Calculated properties

DFT-r2SCAN predicts that BaPtIO$_6$ (P312, No. 149) has a nearest neighbours (Pt–O) of 2.01 Å, a nearest neighbours (I–O) of 2.03 Å and a nearest neighbours (Ba–O) of 2.69 Å.
r2SCAN+U+rVV10 predicts that Fr2CoCl6 (Fm-3m) has a nearest neighbours (Co–Cl) of 2.27 Å and a nearest neighbours (Fr–Cl) of 3.63 Å.
DFT-r2SCAN predicts that the barium gadolinium plutonium oxide Ba$_2$GdPuO$_6$ (Fm$\bar{3}$m, No. 225) has a nearest neighbours (Pu–O) of 2.13 Å, a nearest neighbours (Gd–O) of 2.25 Å and a nearest neighbours (Ba–O) of 3.10 Å.
r2SCAN+rVV10 gives Sr4PS2 (Cmcm) a nearest neighbours (Sr–S) of 2.92 Å and a nearest neighbours (Sr–P) of 3.07 Å.
r2SCAN+rVV10 gives Ba$_4$PtCuZn$_2$ intermetallic (Amm2, No. 38) a nearest neighbours (Cu–Zn) of 2.58 Å, a nearest neighbours (Pt–Zn) of 2.59 Å, a nearest neighbours (Ba–Pt) of 3.30 Å and a nearest neighbours (Ba–Cu) of 3.35 Å.
DFT-r2SCAN predicts that K$_2$N$_2$F (C2/m, No. 12) has a nearest neighbours (N–N) of 1.17 Å and a nearest neighbours (K–F) of 2.68 Å.
DFT-r2SCAN predicts that Y$_3$Zn$_2$In intermetallic (P4/mmm, No. 123) has a nearest neighbours (Y–Zn) of 3.06 Å and a nearest neighbours (Y–In) of 3.27 Å.
DFT-r2SCAN gives Fe2GaAl (P4/mmm) a nearest neighbours (Fe–Fe) of 2.60 Å, a nearest neighbours (Al–Al) of 2.61 Å and a nearest neighbours (Ga–Ga) of 2.61 Å.
r2SCAN+rVV10 gives the barium strontium arsenide Ba$_3$Sr$_2$As$_3$ (P6$_3$/mcm, No. 193) a nearest neighbours (Ba–As) of 3.23 Å and a nearest neighbours (Sr–As) of 3.40 Å.
DFT-r2SCAN gives Ca2La3Zn3 (Immm) a nearest neighbours (Ca–Zn) of 3.15 Å and a nearest neighbours (La–Zn) of 3.18 Å.
DFT-r2SCAN gives the radium europium bismuth oxide Ra$_2$EuBiO$_6$ (C2/m, No. 12) a nearest neighbours (Bi–O) of 2.11 Å, a nearest neighbours (Eu–O) of 2.28 Å and a nearest neighbours (Ra–O) of 2.97 Å.
DFT-r2SCAN predicts that CuMg30SnO32 (P4/mmm) has a nearest neighbours (Mg–O) of 2.00 Å, a nearest neighbours (Cu–O) of 2.07 Å and a nearest neighbours (Sn–O) of 2.16 Å.
DFT-r2SCAN gives Sr$_5$NbN$_4$F$_2$ (Amm2, No. 38) a nearest neighbours (Nb–N) of 1.96 Å, a nearest neighbours (Sr–N) of 2.44 Å and a nearest neighbours (Sr–F) of 2.54 Å.
DFT-r2SCAN gives the lanthanum manganese nitride LaMnN$_2$ (C2, No. 5) a nearest neighbours (Mn–N) of 1.78 Å and a nearest neighbours (La–N) of 2.44 Å.
DFT-r2SCAN gives Sr2Ga (Cmcm) a nearest neighbours (Ga–Ga) of 2.61 Å and a nearest neighbours (Sr–Ga) of 3.34 Å.
r2SCAN+U predicts that the thallium vanadium oxide TlV$_4$O$_{10}$ (P$\bar{1}$, No. 2) has a nearest neighbours (V–O) of 1.59 Å and a nearest neighbours (Tl–O) of 2.90 Å.
DFT-r2SCAN gives Sr8N4F3 (C2/m) a nearest neighbours (Sr–N) of 2.50 Å and a nearest neighbours (Sr–F) of 2.65 Å.
r2SCAN+rVV10 predicts that PuSnBr₅ (P-1, triclinic) has a nearest neighbours (Sn–Br) of 2.74 Å and a nearest neighbours (Pu–Br) of 2.88 Å.
DFT-r2SCAN predicts that Sr$_7$Ca$_2$ intermetallic (P$\bar{3}$1m, No. 162) has a nearest neighbours (Sr–Ca) of 4.19 Å and a nearest neighbours (Sr–Sr) of 4.21 Å.
r2SCAN+rVV10 gives the lithium telluride LiTe$_3$ (P$\bar{3}$c1, No. 165) a nearest neighbours (Te–Te) of 2.86 Å and a nearest neighbours (Li–Te) of 3.05 Å.
r2SCAN+rVV10 gives Y6OsCl10 (P-1) a nearest neighbours (Y–Os) of 2.61 Å and a nearest neighbours (Y–Cl) of 2.66 Å.
DFT-r2SCAN predicts that Sr$_5$Ni$_4$Zn intermetallic (C2/m, No. 12) has a nearest neighbours (Ni–Ni) of 2.34 Å, a nearest neighbours (Ni–Zn) of 2.38 Å and a nearest neighbours (Sr–Ni) of 2.85 Å.
r2SCAN+rVV10 predicts that the iridium molybdenum telluride IrMoTe$_4$ (P1, No. 1) has a nearest neighbours (Mo–Te) of 2.59 Å and a nearest neighbours (Ir–Te) of 2.63 Å.